First-principles data

GaSb, Ga-site Y, 1×10²⁰ cm⁻³ neutral defects, yttrium relaxed off-site into a vacancy–interstitial-like configuration; PBEsol (partly with r²SCAN force constants) + T-matrix and Boltzmann transport (remark: the same calculation in r2SCAN missed its lab check; from a small supercell, whose images affect the defect strongly; the host's gap nearly or wholly closes in this functional); mean phonon-defect scattering rate from the mass change alone (0.5 THz): 0.0018 ns⁻¹; mean phonon-defect scattering rate from the mass change alone (1 THz): 0.057 ns⁻¹; mean phonon-defect scattering rate from the mass change alone (1.5 THz): 1.3 ns⁻¹; mean phonon-defect scattering rate from the mass change alone (2 THz): 1.2 ns⁻¹; mean phonon-defect scattering rate from the mass change alone (3 THz): 0.20 ns⁻¹
ZnTe, Zn-site B, charge state +1, free-carrier scattering neglected, defect concentration 1 × 10²⁰ cm⁻³; r²SCAN + T-matrix and Boltzmann transport (remark: this method missed its lab check on dopants that give free carriers); mean phonon-defect scattering rate from the mass change alone (0.5 THz): 0.016 ns⁻¹; mean phonon-defect scattering rate from the mass change alone (1 THz): 0.36 ns⁻¹; mean phonon-defect scattering rate from the mass change alone (1.5 THz): 4.1 ns⁻¹; mean phonon-defect scattering rate from the mass change alone (2 THz): 19 ns⁻¹
ZnInGaO4 (space group R3m), Gd on In's site, ordered model, neutral, 1e20 defects/cm³; PBEsol (partly with r²SCAN force constants) + T-matrix and Boltzmann transport (remark: the same calculation in r2SCAN missed its lab check; the real, disordered material conducts heat much less well); mean phonon-defect scattering rate from the mass change alone (0.5 THz): 0.0024 ns⁻¹; mean phonon-defect scattering rate from the mass change alone (1 THz): 0.042 ns⁻¹; mean phonon-defect scattering rate from the mass change alone (1.5 THz): 0.26 ns⁻¹; mean phonon-defect scattering rate from the mass change alone (2 THz): 1.7 ns⁻¹; mean phonon-defect scattering rate from the mass change alone (3 THz): 7.0 ns⁻¹; mean phonon-defect scattering rate from the mass change alone (4 THz): 12 ns⁻¹
zinc-blende AlAs (space group F-43m), Cr on Al's site, charge -1, 4 unpaired electrons, no free-carrier scattering, 1e20 defects/cm³; r²SCAN + T-matrix and Boltzmann transport (remark: this method missed its lab check on dopants that give free carriers; leaves out scattering by the defect's spin or reorientation); mean phonon-defect scattering rate from the mass change alone (0.5 THz): 0.0018 ns⁻¹; mean phonon-defect scattering rate from the mass change alone (1 THz): 0.033 ns⁻¹; mean phonon-defect scattering rate from the mass change alone (1.5 THz): 0.22 ns⁻¹; mean phonon-defect scattering rate from the mass change alone (2 THz): 1.2 ns⁻¹; mean phonon-defect scattering rate from the mass change alone (3 THz): 9.7 ns⁻¹; mean phonon-defect scattering rate from the mass change alone (4 THz): 6.1 ns⁻¹
zinc-blende GeSi, Ge-site S, ordered structure, neutral charge state, defect concentration 1×10²⁰ cm⁻³; r²SCAN + T-matrix and Boltzmann transport (remark: this method missed its lab check; rough, as its electronic state depends on the k-points; the real, disordered material conducts heat much less well; rough, as a distortion around the defect is nearly unstable; sensitive to a small gap between the defect's levels); mean phonon-defect scattering rate from the mass change alone (0.5 THz): 0.0030 ns⁻¹; mean phonon-defect scattering rate from the mass change alone (1 THz): 0.048 ns⁻¹; mean phonon-defect scattering rate from the mass change alone (1.5 THz): 0.26 ns⁻¹; mean phonon-defect scattering rate from the mass change alone (2 THz): 0.93 ns⁻¹; mean phonon-defect scattering rate from the mass change alone (3 THz): 9.2 ns⁻¹; mean phonon-defect scattering rate from the mass change alone (4 THz): 36 ns⁻¹
c-In2O3, In-site Na, indium site of C2 point symmetry, charge q = -2, scattering from mobile carriers omitted, [defect] = 1 × 10²⁶ m⁻³; PBEsol (partly with r²SCAN force constants) + T-matrix and Boltzmann transport (remark: the same calculation in r2SCAN missed its lab check on dopants that give free carriers; the change in the bonds probably reaches beyond the atoms calculated); mean phonon-defect scattering rate from the mass change alone (0.5 THz): 0.011 ns⁻¹; mean phonon-defect scattering rate from the mass change alone (1 THz): 0.16 ns⁻¹; mean phonon-defect scattering rate from the mass change alone (1.5 THz): 0.74 ns⁻¹; mean phonon-defect scattering rate from the mass change alone (2 THz): 2.2 ns⁻¹; mean phonon-defect scattering rate from the mass change alone (3 THz): 9.7 ns⁻¹; mean phonon-defect scattering rate from the mass change alone (4 THz): 32 ns⁻¹